Simulation summary

Cs<sub>4</sub>Co<sub>2</sub>SeS<sub>3</sub>F<sub>2</sub> [No. 8] | r2SCAN+rVV10 (remark: doubtful) | average electron effective mass: 1.27 m_e